{"formula": "bare TiN(100)", "case": "C atom (bonded to 2 H, C and Si) of intact adsorbed Si(nPr)(OMe)3, coverage 0.56 per nm²", "xc": "r²SCAN ΔSCF on r²SCAN+rVV10 geometries", "remark": "not checked against measurements", "initial-state part of the C 1s shift (relative to C bonded to 2 H, C and Si in gaseous Si(nPr)(OMe)3, after adding the adsorbate-free surface's work function) [eV]": 0.06}
{"formula": "bare (-111) surface of monoclinic HfO2", "case": "C atom (in CF; bonded to F, and to O and Hf of the surface) of reacted CF2 (split into CF (on Hf and O) and F (on Hf)), coverage 0.76 per nm²", "xc": "r²SCAN ΔSCF on r²SCAN+rVV10 geometries", "remark": "not checked against measurements; other products may be lower", "C 1s BE shift, initial-state part (reference: C bonded to 2 F in gas-phase CF2) [eV]": -1.41}